ordered In0.5Ga0.5As, primary knock-on arsenic atom, CuAu-type ordered zincblende, Ga_2In_2 first-neighbour shell, 144 atoms, T = 0 K, direction [1 -0.47 -0.69] at 56° to the closest bond, passing 1.2 Å from the In atom 4.8 Å ahead, one MD run with a 13.1 eV recoil
functional: r2SCAN molecular dynamics
closest Ga-In approach in the cell: 2.55 Å
closest In-In approach in the cell: 3.26 Å